Simulation summary

Calculations on an aluminum substitutional on silicon (Al(Si)) in 9R perovskite barium metasilicate (site 6c at 0 0 0.38) with r2SCAN with HSE06 band edges (remark: further charges may be stable; Its formation energy is below zero at every Fermi level, so either the crystal takes up this defect in bulk, or a competing phase that would limit it isn't listed) yield a ZPL of the conduction-band-to-defect transition (initial charge state 0) of 4.34 eV, an E_rel (e⁻ capture at q = 0) of 1.41 eV, a mean phonon energy of the q → q − 1 electron-capture transition with q = 0 of 75 meV, a lower limit of the Huang-Rhys parameter for electron capture at q = 0 of 18.7, a classical energy barrier to non-radiative electron capture by the defect in charge state 0 of 1.52 eV and a peak emission energy Eem for electron capture at charge 0 (if radiative) of 2.93 eV.

With hybrid DFT (HSE06), we obtain for the chromium interstitial (Cr(i)) in diamond (carbon) a ZPL energy for hole capture by the -1 charge state of 3.81 eV, a relaxation energy for hole capture in charge state -1 of 0.15 eV, a ⟨ħω⟩ (h⁺ capture, initial q = -1) of 112 meV, a S (Huang–Rhys, lower bound) for h⁺ capture at q = -1 of 1.3, a classical barrier for nonradiative hole capture in charge state -1 of 22.79 eV and a photoluminescence linewidth at room temperature for recombination of a valence-band hole with the defect in charge state -1 of 0.31 eV.